Simulation summary

r2SCAN predicts that Ta2W3Ni4 (space group I4mm) has a theoretical density of 15.21 g/cm^3, an energy relative to competing phases of 91 meV per atom, an E_coh per atom of 6.64 eV per atom and a DOS at E_F of 0.52 per eV per atom.

r2SCAN+rVV10 gives the (311) facet of cubic In7GaP8 (space group No. 216) an E_surf of 1.02 J/m².

r2SCAN+U gives monoclinic Ca2MnSnO6 (space group No. 14) a volume of 11.3 A^3/atom.

r2SCAN+rVV10 gives triclinic NH4C4H4(CH2O2N) (space group No. 2) a shear modulus of 24 GPa and an E-modulus of 58 GPa.